DFT (LDA) gives Sb_Mo in ordered W₀.₅Mo₀.₅Se₂ (P6̄m2) (doped at 1 in 4, biaxially strained by +2.4% in the (0001) plane) (remark: doubtful: it includes the strain energy of another functional's geometry) a substitution energy E_sub of 4.35 eV.
DFT-r2SCAN predicts that Pt₆FeMn (Fm3̄m) (remark: not the ground state) has a net spin moment of 1.19 Bohr magnetons per atom.